Calculations on the point defect V(Al) in AlAu (No. 11) (the 2e Al site whose nearest neighbor is Au at 2.59 Å, cell with β = 92°) with r2SCAN + defect scattering theory (remark: not checked against measurements) yield a residual resistivity in the dilute limit (averaged over directions) of 12.2 μΩ cm per at.%, a residual resistivity in the dilute limit (along a) of 19.8 μΩ cm per at.%, a residual resistivity in the dilute limit (along b) of 10.6 μΩ cm per at.% and a residual resistivity in the dilute limit (along c) of 6.28 μΩ cm per at.%.
Calculations on wurtzite AlN with Si on 12.5% of the cation sites and compensating vacancies on 4.17% of the cation sites (stress-free, one quasi-random Al40Si6N48 cell) with DFT-HSE06 (remark: this method missed its lab check) yield a theoretical band gap (counting any defect levels) of 4.2 eV.
With RPBE, we obtain for H at the (11-23)[1-100] symmetric tilt grain boundary in hcp Ru (1.21 solute atoms per nm²) (remark: the same calculation in r2SCAN missed its lab check) a segregation energy from its most stable site in bulk Ru (negative if bound) (most stable site) of -0.19 eV.
With rev-vdW-DF2, we obtain for MoOCl3 on Mo(110) with 5.3 preadsorbed O atoms per nm² (1.12 nm² cell) (remark: it may split as it lands) a shortest bond from adsorbate Mo to surface Mo of 2.53 Å, a shortest bond from adsorbate Cl to surface Mo of 2.56 Å, a shortest bond from adsorbate O to surface Mo of 2.06 Å, a longest Mo-Cl bond length within the adsorbate of 2.44 Å and a Mo-O bond length within the adsorbate of 2.10 Å.
With harmonic transition-state theory on optB88-vdW//rev-vdW-DF2, we obtain for the reaction Ni(tmeda)Cl2* → NiCl2* + tmeda* on Ni-terminated δ-Ni2Si(100) (axes b < a < c) (tmeda: tetramethylethylenediamine) (remark: the same calculation in rev-vdW-DF2 missed its lab check on barriers; the path may rise further; only an estimate, as no saddle converged) a log10 of the forward rate constant in s⁻¹ (200 °C) of 11.4, a log10 of the forward rate constant in s⁻¹ (300 °C) of 11.7, a log10 of the forward rate constant in s⁻¹ (400 °C) of 11.9, a log10 of the backward rate constant in s⁻¹ (300 °C, per site at unit coverages) of -1.9 and a log10 of the reaction probability per collision from the gas (300 °C) of 0.0.
Calculations on InGaZnO4 (R3m) with Ti on 11.1% of the Ga sites (1.4×10²¹ cm⁻³) (crystal with Ga and Zn in separate layers, periodic array of neutral dopants, at the undoped r2SCAN lattice, no spin-orbit coupling) with TASK on r2SCAN geometries (remark: the same calculation in HSE06 missed its lab check; the band is ill-defined, so it's taken as rigid; dopant states pin the Fermi level, so the carrier count is an estimate) yield a Fermi level above the valence band edge of 3.900 eV and a rise of the absorption edge of 1.235 eV.
Calculations on the breakup of surface-bound CH2C(O)CHCC into an adsorbed CH2CCHCC fragment and one oxygen adatom on the scandium/silicon-terminated (010) face of ScSi (c the shortest axis, b the longest) with rev-vdW-DF2 (remark: not checked against measurements; the program warned about an electronic state) yield a reaction energy (each species adsorbed separately) of 0.00 eV.
Calculations on the loss of one H⁺ and 2 H2O from [Sr(NH3)(H2O)8]²⁺ to give [Sr(NH3)(OH)(H2O)5]⁺ in aqueous solution with PBE0-D3(BJ)/SMD//B3LYP-D4 with no outer waters and a literature proton hydration energy (remark: the same calculation in ωB97M-V/SMD missed its lab check; the method's mean absolute error on like measurements is 4.1 log units) yield a pKa at 25 °C of 15.5.